Q: What does r2SCAN+rVV10 with HSE06 band edges give for a tetragonal Si$_3$Ge(112) [diamond structure (110)]/orthorhombic La$_2$TiO$_5$(100) heterostructure, fit 2?
A: The VBM of Si$_3$Ge relative to La$_2$TiO$_5$ is 3.87 eV and the CBM of Si$_3$Ge relative to La$_2$TiO$_5$ is -0.404 eV.

Q: What does r2SCAN+rVV10 with HSE06 band edges give for an orthorhombic LaOS(110)/rhombohedral KTbS$_2$(0001) heterostructure, fit 2 (remark: 4f levels left out)?
A: The VBM of LaOS relative to KTbS$_2$ is 0.646 eV and the CBM of LaOS relative to KTbS$_2$ is 0.0193 eV.

Q: What does r2SCAN+rVV10 with HSE06 band edges give for a trigonal MgI$_2$(0001)/rhombohedral KDyS$_2$(0001) heterostructure (remark: 4f levels left out)?
A: The VBM of MgI$_2$ relative to KDyS$_2$ is -3.82 eV and the CBM of MgI$_2$ relative to KDyS$_2$ is -2.84 eV.

Q: What does r2SCAN+rVV10 with HSE06 band edges give for an orthorhombic SrBi$_2$Ta$_2$O$_9$(100)/cubic CaS(100) heterostructure?
A: The VBM of SrBi$_2$Ta$_2$O$_9$ relative to CaS is -1.38 eV and the CBM of SrBi$_2$Ta$_2$O$_9$ relative to CaS is -1.04 eV.